We ran optB88-vdW//rev-vdW-DF2 on the reaction CHCHCCHC* → CHCHCCH* + C* on Mo/Si-terminated tetragonal MoSi2(110) (remark: the same calculation in rev-vdW-DF2 missed its lab check) and found that its activation barrier from the adsorbed reactant is 1.35 eV.

We ran RPBE//rev-vdW-DF2 on H2O(ads) → OH(ads) + H(ads) on Ru(10-15) with 0.6 nm⁻² of preadsorbed para-cymene (1.69 nm² cell, cymene: p-cymene) (remark: the search may have missed a lower arrangement of the layer) and found that its activation barrier from the adsorbed reactant is 1.03 eV and its reverse activation barrier from the separately adsorbed products is 1.77 eV.

When the reaction Ir(MeCp)(chd)* → Ir(chd)* + (MeCp)* on Ir(111) precovered with 5.6 NH per nm² (1.61 nm² cell, chd: 1,3-cyclohexadiene) is calculated with RPBE//rev-vdW-DF2 (remark: the layer has a lower arrangement that the search missed; the search may have missed a lower arrangement of the layer; DFT didn't follow the whole path; the reactant is unbound in this method, so this means little), the activation barrier from the adsorbed reactant is 2.22 eV.

We ran rev-vdW-DF2 on CH3OH* dissociation into CH3O* + H* on the Mo(321) surface at an acac coverage of 1.8 nm⁻² (1.67 nm² cell, acac: acetylacetonate) (remark: this method missed its lab check on clean surfaces' barriers; the layer has a lower arrangement that the search missed) and found that its activation barrier from the adsorbed reactant is 0.33 eV and its reverse activation barrier from the separately adsorbed products is 2.21 eV.

We ran r²SCAN+rVV10//rev-vdW-DF2 on the surface reaction cyclo[C(O)CH2CH2CHCHCH2CH2CH](ads) → cyclo[C(O)CH2CH2CCHCH2CH2CH](ads) + H(ads) on Pt(111) (remark: the same calculation in rev-vdW-DF2 missed its lab check) and found that its activation barrier from the adsorbed reactant is 0.61 eV.

We ran r²SCAN+rVV10//rev-vdW-DF2 on the reaction Rh(acac)(cod)* → Rh(CH3C(O)CHC(CH2)O)(cod)* + H* on Rh(111) precovered with 7.6 O per nm² (1.57 nm² cell, acac: acetylacetonate, cod: 1,5-cyclooctadiene) (remark: the same calculation in rev-vdW-DF2 missed its lab check on clean surfaces' barriers; the layer rearranges into a higher form than its reference, and a lower one may exist; the layer has a lower arrangement that the search missed; the search may have missed a lower arrangement of the layer; the slab's lower magnetic state isn't used) and found that its activation barrier from the adsorbed reactant is 0.55 eV.

We ran rev-vdW-DF2 on CHC* dissociation into CH* and C* on the Al-terminated NiAl(100) surface (remark: this method missed its lab check) and found that its activation barrier from the adsorbed reactant is 1.52 eV.

We ran rev-vdW-DF2 on the reaction Hf(N(CH3)2)2(NH2)(Cp)* → Hf(N(CH3)2)(NH2)(Cp)* + N(CH3)2* on Hf/N-terminated HfN(100) (remark: this method missed its lab check) and found that its activation barrier from the adsorbed reactant is 0.54 eV.

We ran optB88-vdW//rev-vdW-DF2 on the surface dissociation step CH3CH2NHCH3* + * → CH3CHNHCH3* + H* on Co/Si-terminated CoSi2(110) (remark: the same calculation in rev-vdW-DF2 missed its lab check) and found that its activation barrier from the adsorbed reactant is 1.03 eV and its energy of the transition state relative to the gas-phase reactant is -0.27 eV.

We ran optB88-vdW//rev-vdW-DF2 on the C2H4* → CH2CH* + H* step on the (001) face of Al/Cu-terminated η2-CuAl, indexed with b < c < a (remark: the same calculation in rev-vdW-DF2 missed its lab check) and found that its activation barrier from the adsorbed reactant is 1.33 eV and its energy of the transition state relative to the gas-phase reactant is -0.15 eV.

We ran r²SCAN+rVV10//rev-vdW-DF2 on the reaction NiCp(NO)* → Ni(cyclo[CCHCHCHCH])(NO)* + H* on Ni/Si-terminated NiSi(111) precovered with 5.2 Cl per nm² (1.16 nm² cell) (remark: the same calculation in rev-vdW-DF2 missed its lab check on clean surfaces' barriers; the layer rearranges into a higher form than its reference, and a lower one may exist; the barrier may be too high, as the path starts above the reactants' lowest state; the search may have missed a lower arrangement of the layer) and found that its activation barrier from the adsorbed reactant is 2.58 eV.

When the reaction Ni(CH2CHCH2)(Cp)* → Ni(Cp)* + CH2CHCH2* on Al-terminated Ni2Al3(10-11) is calculated with rev-vdW-DF2 (remark: this method missed its lab check), the activation barrier from the adsorbed reactant is 0.29 eV and the energy of the transition state relative to the gas-phase reactant is -0.87 eV.